Computed values

| Formula | Case | Functional | Harmonic band position averaged over modes with intensities as weights [cm^-1] |
|---|---|---|---|
| H-passivated Si(001)-2×1 | band of the scissor of SiH2 bonded to two Si (2 modes per cell) at the reacting site before the step H* + H* → H2(g) (with both atoms from the first of two neighbouring top atoms that aren't dimerised (SiH-H and SiH-H); each site atom also has an outer H), cell area 2.4 nm² | DFT (PBEsol) | 852 |